DFT results

Compound  Case  Functional  Remark  Excess specific resistance relative to the clean boundary [fΩ m²]  Sharvin-corrected specific resistance [fΩ m²]  Mean electron reflection probability [%]  Landauer–Büttiker conductance per unit area [×10¹⁵ S/m²]
Cu-doped Σ9 (114)[11̄0] symmetric tilt grain boundary in bcc Mo  substitutional solute on the Mo site, 1.19 atoms nm⁻²  LAK + Landauer transport  the same calculation in r2SCAN missed its lab check on pure metals' clean boundaries; may not be converged  -0.041  0.918  52.1  0.5675